Ba3GeI2 [No. 70] was studied in HSE06 hybrid DFT, where its theoretical energy gap equals 0.57 eV.